First-principles data

luzonite Ga0.75Al0.25As in No. 215, Pb substitutional on Al, ordered alloy
functional: DD-RSH-CAM
remark: this method missed its lab check
highest stable charge: 1 e
lowest stable charge: -1 e

silicon atom replacing selenium in a free-standing 1T-HfSe2 monolayer
functional: HSE06 hybrid DFT
remark: a charge is only barely stable
highest stable charge: 2 e
lowest stable charge: -2 e

cubic ordered Ga0.875Al0.125As in No. 216, Ir substitutional on Al, ordered alloy
functional: DD-RSH-CAM
remark: a charge may not be stable
highest stable charge: 2 e
lowest stable charge: -2 e

triclinic ordered GeSe0.25S0.75 in No. 2, F substitutional on Se, ordered alloy
functional: r2SCAN+rVV10 with HSE06 band edges
remark: this method missed its lab check
highest stable charge: 1 e
lowest stable charge: -1 e